First-principles data

At the DFT (r2SCAN) level, IrNi3Co6 (P21/m, #11) shows a plasma frequency of 4.11 eV, a rms Fermi velocity of 3.46 ×10⁵ m/s, a resistivity times mean free path of 13.9 ×10⁻¹⁶ Ω m², a lowest plasma frequency of 3.71 eV, a highest plasma frequency of 4.43 eV and a resistivity times mean free path along best axis of 12.1 ×10⁻¹⁶ Ω m².

At the r²SCAN+SOC level, Sr6AsN2I3 (C2/m) shows a valence spin splitting of 0.00 meV, a valence spin splitting coefficient α of 0.00 eV Å, a conduction spin splitting of 0.00 meV and a conduction spin splitting coefficient α of 0.00 eV Å.

According to DFT (r2SCAN), PaLiNa2S4 (P2/m, #10) has a calculated band gap of 1.81 eV.

At the DFT (r2SCAN) level, Al5Ca2 (C2/m, #12) shows a field gradient Vzz (Ca) of 0.47 ×10²¹ V/m², a field gradient's asymmetry (Ca) of 0.03, a quadrupole coupling size (Ca) of 0.464 MHz and a highest NQR line (Ca) of 0.099 MHz.

At the DFT (r2SCAN) level, Ru2CeCP (Cmcm, #63) shows a field gradient Vzz (P) of -0.08 ×10²¹ V/m² and a field gradient's asymmetry (P) of 0.23.

According to DFT (r2SCAN), Zn4VHf (F-43m, #216) has a permittivity at 633 nm (ε1) of 6.6 and a permittivity at 633 nm (ε2) of 31.

At the DFT (r2SCAN) level, IrMnGe (P-62m, #189) shows a log moment slope with log volume of 0.58 and a hydrostatic bulk modulus of 157 GPa.

According to r²SCAN+rVV10, C4H6FKN2O6S (P-1, #2) has a mean Bader charge (K) of 0.90 e, a mean Bader charge (C) of 1.11 e, a mean Bader charge (O) of -1.32 e, a mean Bader charge (N) of -1.31 e, a mean Bader charge (H) of 0.42 e and a mean Bader charge (S) of 3.37 e.

At the DFT (r2SCAN) level, CaZn5Al7 (Imm2) shows a resistivity times mean free path along worst axis of 11.9 ×10⁻¹⁶ Ω m².

At the DFT (r2SCAN) level, PdCaF6 (P-31c, #163) shows a mean Bader basin volume (Ca) of 12.1 Å³, a mean Bader basin volume (Pd) of 10.2 Å³ and a mean Bader basin volume (F) of 15.0 Å³.

At the r²SCAN+U shifted to the HSE06 gap level, Sr6MnInB6O18 (P-1, #2) shows a refractive index at long wavelengths of 1.75, an electronic permittivity of 3.05, a refractive index at 589 nm of 1.77, a birefringence at long wavelengths of 0.063, a birefringence at 589 nm of 0.077 and a Abbe number of 42.

At the r²SCAN+rVV10 level, Hg2LiI (Cmcm, #63) shows an electrons per atom (filled shells, Hg 5d) of 10, a band centre from the Fermi level (filled shells, Hg 5d) of -7.21 eV, an electrons per atom (filled shells, I 5p) of 5.7 and a band centre from the Fermi level (filled shells, I 5p) of -3.94 eV.